1. Al3 Ga2 In1 P6 (P3m1), neutral Ga antisite on the P site (next to 4 Ga), 48-atom cell: hybrid DFT (HSE06) (remark: doubtful) calculated widest DOS gap near the Fermi level E$_F$ 0.636 eV, cell spin magnetic moment 0.500 μ_B, maximum atom-resolved spin moment 0.102 μ_B
2. Al1 Nb1 O6 Ti1 (Cc), Ge-for-Al substitution, 1 in 4: hybrid DFT (HSE06) calculated widest DOS gap near the Fermi level E$_F$ 3.252 eV, calculated energy gap between occupied and unoccupied states 1.655 eV, cell spin magnetic moment 1 μ_B, maximum atom-resolved spin moment 0.705 μ_B
3. Rb1 S2 Tb1 (R-3m), Cs-for-Rb substitution, 1 in 7: hybrid DFT (HSE06) (remark: doubtful: the k-points may have missed a band edge, or a crossing of bands) calculated widest DOS gap near the Fermi level E$_F$ 3.840 eV, calculated energy gap between occupied and unoccupied states 3.840 eV
4. tetragonal double perovskite Cs$_2$AgAuCl$_6$, I-for-Cl substitution (next to 1 Au), 1 in 18: DFT (r2SCAN) calculated widest DOS gap near the Fermi level E$_F$ 1.516 eV
5. ordered Cd$_{0.75}$Zn$_{0.25}$Te (Pm), Hg-for-Cd substitution (site 1 of 3), 1 in 12: hybrid DFT (HSE06) calculated widest DOS gap near the Fermi level E$_F$ 1.487 eV, calculated energy gap between occupied and unoccupied states 1.487 eV
6. Sc3InS6 (R3), Se substituting for S (site 2 of 2), 1 in 24: DFT (PBEsol) calculated widest DOS gap near the Fermi level E$_F$ 1.259 eV, calculated energy gap between occupied and unoccupied states 1.259 eV
7. niobium pentoxide (C2/m), Co-for-Nb substitution, 25% Co: SCAN0 (remark: doubtful: the cells may be in different spin or electronic states, so their differences needn't come from the stated change) calculated widest DOS gap near the Fermi level E$_F$ 2.680 eV, calculated energy gap between occupied and unoccupied states 2.680 eV [observed: undoped Nb2O5 (phase not stated): band gap 3.4 eV (approximate)]
8. dicalcium aluminate (Ima2), Ru-for-Al substitution (4-fold site), 1 in 8: DD-RSH-CAM (remark: doubtful) calculated widest DOS gap near the Fermi level E$_F$ 4.851 eV
9. CdS (Pmmn), Se substituting for S (site 1 of 2), 1 in 12: hybrid DFT (HSE06) calculated widest DOS gap near the Fermi level E$_F$ 2.132 eV, calculated energy gap between occupied and unoccupied states 2.132 eV [observed: undoped CdS (wurtzite, P63mc): band gap 2.42 eV (at Γ)]
10. Al1 In5 P1 Sb5 (P1), Cd-for-In substitution (site 2 of 5), 1 in 20: hybrid DFT (HSE06) calculated widest DOS gap near the Fermi level E$_F$ 0.481 eV, calculated energy gap between occupied and unoccupied states 0.000 eV
11. As1 In7 P6 (Imm2), Si-for-In substitution (site 3 of 4), 1 in 14: AM05 calculated widest DOS gap near the Fermi level E$_F$ 0.395 eV, calculated energy gap between occupied and unoccupied states 0.000 eV
12. strontium phosphide (P-3m1), neutral interstitial Xe, 30-atom cell: hybrid DFT (HSE06) calculated widest DOS gap near the Fermi level E$_F$ 1.078 eV, calculated energy gap between occupied and unoccupied states 1.078 eV
13. F4 O2 Rb2 Te1 (I4/m), Sr-for-Rb substitution, 1 in 8: r2SCAN+D3(BJ)-ATM calculated widest DOS gap near the Fermi level E$_F$ 3.707 eV, calculated energy gap between occupied and unoccupied states 0.000 eV
14. Cd1 Cl4 K2 (C2/m), Br-for-Cl substitution (next to 2 Cd), 1 in 16: CAM-B3LYP calculated widest DOS gap near the Fermi level E$_F$ 7.920 eV, calculated energy gap between occupied and unoccupied states 7.920 eV
15. Ag1 Cl6 Cr1 Tl2 (C2/m), In-for-Tl substitution, 1 in 8: SCAN0 calculated widest DOS gap near the Fermi level E$_F$ 3.514 eV, calculated energy gap between occupied and unoccupied states 3.514 eV, cell spin magnetic moment 12 μ_B, maximum atom-resolved spin moment 2.993 μ_B
16. GeSb4Se7 (P-3m1): HSEsol calculated widest DOS gap near the Fermi level E$_F$ 0.341 eV, calculated energy gap between occupied and unoccupied states 0.341 eV